Compound; System; Functional; Remark; Ratio of the proton's diffusivity to the deuteron's (at 100 °C); Ratio of the proton's diffusivity to the deuteron's (at 200 °C); Ratio of the proton's diffusivity to the deuteron's (at 300 °C); Ratio of the proton's diffusivity to the deuteron's (at 400 °C)
H_i in amorphous InGaZnO4; simulation cell of 168 atoms, sample ID 6; r2SCAN + transition-state theory; "a learned potential made the glass; not checked against measurements"; 2.0; 1.7; 1.6; 1.5